Q: What does r²SCAN+rVV10 give for C18H10Cl8CuF4N2S2 (P-1)?
A: The m_h* at 9° from [1−10] is 7.8 mₑ, the m_h* at 15° from [110] is 10 mₑ and the hole effective mass at 12 degrees from the crystallographic c direction is 39 mₑ.